Computed values

Ge₇Si₂C (space group R3m) (at 12 GPa) was studied in HSE06, where its density of states within about 0.2 eV of the Fermi level equals 0.060 states/eV per atom.
Cd2LaRh (space group Cmcm) was studied in HSE06 (remark: doubtful: it includes the strain energy of another functional's geometry), where its energy of formation equals -0.60 eV per atom.
Within r2SCAN, LaInHgSe₃ (space group Cmcm) is found to have a calculated smallest direct gap of 1.487 eV.
TaNb₂Si₆ (space group I2₁2₁2₁) (I212121 order with 67% unlike pairs) was studied in LDA (remark: doubtful: it includes the strain energy of another functional's geometry), where its energy relative to the C222 order equals 0.054 meV/atom.
Ag₂Bi₂SeS₅ (space group Cm) (at 3 GPa) was studied in r2SCAN+rVV10 (remark: doubtful: the average over energy may be far from the value at the Fermi level itself, and can even change the other way), where its density of states within about 0.2 eV of the Fermi level equals 0.454 states/eV per atom.
Hg₅Cd₂Te₇ (space group R3̄m) was studied in PET-OMat-S (machine-learned potential), where its lowest optical phonon at the zone centre (negative if imaginary) equals -57.95 cm⁻¹.
CoPtPdCu (space group P4mm) (spins up-up-down) was studied in AM05, where its density of states within about 0.4 eV of the Fermi level equals 1.201 states/eV per atom, its spin polarisation near the Fermi level equals -12.13 %, its largest spin moment on one atom equals 1.869 μB and its energy relative to the parallel start equals 186.5 meV per Co atom.
TiZrSnS6 (space group R3) was studied in r2SCAN+rVV10, where its hole mass (harmonic mean over directions) equals 0.766 m_e.